formula & symmetry & system & functional & remark & result \\
\hline
K4AuBr2Cl & P2/m, No. 10 & - & DFT (PBEsol) & - & V/N 34 Å³ per atom \\
A15 Nb3Al & Pm-3n & Cd substituting for Al, 12.5% Cd & HSE12s & - & density of states within about 0.4 eV of the Fermi energy 0.999 states/eV per atom \\
Pb2TaRuO6 & R-3, No. 148 & (11-20)-oriented surface, film 5.6 angstroms in thickness & r²SCAN+rVV10 & - & total magnetic moment per atom 0.1 μ_B/atom \\
CrRh2Sn & I4/mmm, No. 139 & - & rMS-RPBEl & - & density of states within about 0.4 eV of the Fermi energy 0.422 states/eV per atom; max. atomic spin moment m_s 2.936 μ_B \\
Co7Cu & Imm2, No. 44 & - & r2SCAN meta-GGA & - & density of states within about 0.2 eV of the Fermi energy 0.636 states/eV per atom; spin polarization near E_F -58.80 %; max. atomic spin moment m_s 1.917 μ_B \\
Al2BP2As & P3m1, No. 156 & - & TM & - & hole eff. mass (directional harmonic avg.) 0.290 m₀ \\
Sr2Hg4In2BiSb & Cm, No. 8 & - & PET-OMAD-S (machine-learned potential) & - & modulus of rigidity (Hill average) 14.89 GPa; Young's modulus E in the Hill approximation 39.91 GPa; max. Γ phonon freq. (computed cell) 139.5 cm^-1; alloy formation enthalpy from the C2/m parent compounds SrHg2InBi and SrHg2InSb 0.760 meV atom⁻¹; ν_H 0.340; longitudinal wave velocity of the polycrystalline aggregate 2.585 km s⁻¹ \\
Sr2Pt3PdAl4 & P-4m2, No. 115 & neutral platinum-site vacancy (4-fold site), cell size N_atoms = 30 & r2SCAN meta-GGA & - & density of states within about 0.4 eV of the Fermi energy 0.453 states/eV per atom \\
CsVS3 & P-1, No. 2 & substitutional barium on the cesium site, 25% Ba doping & DFT (PBEsol) & - & density of states within about 0.4 eV of the Fermi energy 0.335 states/eV per atom; spin polarization near E_F -4.27 %; total spin moment per cell 0.972 μ_B; max. atomic spin moment m_s 0.655 μ_B \\
HfNi11P & C2/m & neutral Ni vacancy (next to 8 Ni and 2 P), 26-atom cell & r2SCAN meta-GGA & - & density of states within about 0.4 eV of the Fermi energy 1.308 states/eV per atom \\
Ta2NbRu & Fm-3m, No. 225 & neutral ruthenium-site vacancy, cell size N_atoms = 32 & HSE06 hybrid DFT & - & density of states within about 0.4 eV of the Fermi energy 0.696 states/eV per atom \\
Hf4C2SiGe & P-6m2 & neutral Hf vacancy (site 2 of 2), 32-atom cell, from the pure elements & HSE06 hybrid DFT & doubtful: it includes the strain energy of another functional's geometry & defect formation energy 4.7 eV \\
CaCo4P2 & P42/mnm & Zr substituting for Ca, 1 in 4 & r2SCAN meta-GGA & - & density of states within about 0.4 eV of the Fermi energy 0.905 states/eV per atom \\
Pt4Ni3Ga & C2/m & neutral Ga vacancy, 32-atom cell, from the pure elements & HSE06 hybrid DFT & doubtful: it includes the strain energy of another functional's geometry & defect formation energy 2.3 eV \\
TiAl2 & Pmmn, No. 59 & (010)-oriented surface, film 9.4 angstroms in thickness & DFT (PBEsol) & - & workfunction 4.0 eV \\
Y2Pd3Pt3Si & P1, No. 1 & - & r2SCAN meta-GGA & - & density of states within about 0.4 eV of the Fermi energy 0.296 states/eV per atom \\
SrPd2In & P63/mmc & - & PET-OMAD-S (machine-learned potential) & - & V/N 23 Å³ per atom \\
MoCu4 & I4/mmm & - & PET-OMat-S (machine-learned potential) & - & V/N 13 Å³ per atom \\
KRbZrCl4Br2 & I-4, No. 82 & - & MACE-MPA-0 (machine-learned potential) & - & E_form -2.0 eV atom⁻¹ \\
Mn5Co & Cmmm, No. 65 & (100)-oriented surface, film 5.2 angstroms in thickness & SevenNet-l3i5 (machine-learned potential) & - & surface energy 2.5 J/m² \\
Ca3Ni2Ga3 & C2/m, No. 12 & (010)-oriented surface, film 4.1 angstroms in thickness & HSE06 hybrid DFT & - & theoretical E_gap 0.0 eV \\
Sc2InN & P63/mmc, No. 194 & (10-10)-oriented surface, film 14.0 angstroms in thickness & HSE06 hybrid DFT & - & workfunction 3.4 eV \\
AuGeP2 & I-42d & (110) surface, 7.8 Å film & DFT (PBEsol) & - & theoretical minimum direct band gap 0.201 eV \\
LaIr2Ge2 & P4/nmm, No. 129 & (100)-oriented surface, film 8.5 angstroms in thickness & DFT-LDA & - & workfunction 4.3 eV \\